Calculated properties

Calculations on H scission step SiH3OC(CH3)(CHC(CH3)(O))* → SiH2OC(CH3)(CHC(CH3)(O))* + H* on the (211) facet of Rh with rev-vdW-DF2 (remark: this method missed its lab check; it probably has a faster way to split; the saddle is mainly another motion than the bond's breaking) yield a transition-state energy relative to the gas-phase reactant of -2.27 eV.
With RPBE//rev-vdW-DF2, we obtain for C2H6(ads) → C2H5(ads) + H(ads) on the Ru(10-15) surface a transition-state energy relative to the gas-phase reactant of 0.80 eV.
Calculations on the reaction SiH3Cl* → SiH2Cl* + H* on Si-terminated tetragonal MoSi2(112) precovered with 12.1 O per nm² (1.24 nm² cell) with rev-vdW-DF2 (remark: this method missed its lab check on clean surfaces' barriers; the layer has a lower arrangement that the search missed; the surface itself rearranges; may include a further rebuilding of the surface) yield a transition-state energy relative to the gas-phase reactant of 0.85 eV.
Calculations on the reaction SiH3OC(CH3)(CHC(CH3)(O))* → SiH2OC(CH3)(CHC(CH3)(O))* + H* on Si-terminated NiSi2(111) with rev-vdW-DF2 (remark: this method missed its lab check) yield a transition-state energy relative to the gas-phase reactant of -1.00 eV.
With optB88-vdW//rev-vdW-DF2, we obtain for H2O* dissociation to OH* + H* on O/Mo(110) with 8.0 O atoms/nm² (A = 1.12 nm²) (remark: the same calculation in rev-vdW-DF2 missed its lab check on clean surfaces' barriers; the barrier may be too high, as the path starts above the reactants' lowest state; any barrier to entering the layer is left out) a transition-state energy relative to the gas-phase reactant of 0.03 eV.
With RPBE//rev-vdW-DF2, we obtain for the reaction Ir(C2H4)2(Cp)* → Ir(cyclo[CCHCHCHCH])(C2H4)2* + H* on Ir(211) precovered with 5.5 H per nm² (A = 1.82 nm²) a transition-state energy relative to the gas-phase reactant of 1.48 eV.
Calculations on the reaction Cu(hfac)2* → Cu(hfac)* + hfac* on Al-terminated θ-CuAl2(001) precovered with 2.7 C2H5 per nm² (1.83 nm² cell, hfac: hexafluoroacetylacetonate) with optB88-vdW//rev-vdW-DF2 (remark: the same calculation in rev-vdW-DF2 missed its lab check on clean surfaces' barriers; the surface itself rearranges; DFT didn't follow the whole path) yield a transition-state energy relative to the gas-phase reactant of -6.07 eV.
Calculations on the reaction CO2* → CO* + O* on Si-terminated Mo5Si3(110) with RPBE//rev-vdW-DF2 yield a transition-state energy relative to the gas-phase reactant of 0.62 eV.
With RPBE//rev-vdW-DF2, we obtain for chlorine transfer from adsorbed SiCl3CH3 to the Si-terminated TiSi(210) surface (b < c < a setting) to form adsorbed SiCl2CH3 a transition-state energy relative to the gas-phase reactant of 0.73 eV.
Calculations on *AlClI2 → *AlI2 + *Cl on the Al/Rh-terminated RhAl(110) facet with RPBE//rev-vdW-DF2 (remark: the saddle has no imaginary mode on a rigid slab) yield a transition-state energy relative to the gas-phase reactant of -1.21 eV.
Calculations on the reaction HCl* → Cl* + H* on Si-terminated C54-TiSi2(111) precovered with 7.3 Cl per nm² (A = 1.36 nm²) with RPBE//rev-vdW-DF2 (remark: the layer has a lower arrangement that the search missed; the surface itself rearranges; counts from the reactant's rearranged layer; the top may be too high, as its layer is in a higher form than the reactant's; may include a further rebuilding of the surface) yield a transition-state energy relative to the gas-phase reactant of 0.38 eV and a ΔE_a,app (covered − clean), with gas-phase reference states of 0.14 eV.